{"compound": "InGaZnO4", "space_group": "P2/m", "system": "interstitial N, Ga and Zn ordered in rows, charge +1, spin 1, about Cs symmetry", "method": "PBEsol on HSE06 geometries", "remark": "this charge is never the stable one", "N↑ − N↓ summed over all Ga atoms [electrons]": 0.01, "N↑ − N↓ summed over all In atoms [electrons]": 0.08, "N↑ − N↓ summed over all N atoms [electrons]": 1.09, "N↑ − N↓ summed over all O atoms [electrons]": 0.81, "N↑ − N↓ summed over all Zn atoms [electrons]": 0.01}
{"compound": "wurtzite GaN", "space_group": "P63mc", "system": "Ga on N's site, charge -1, spin 1/2, about Cs symmetry", "method": "DD-PBE0 on HSE06 geometries", "N↑ − N↓ summed over all Ga atoms [electrons]": 0.67, "N↑ − N↓ summed over all N atoms [electrons]": 0.33}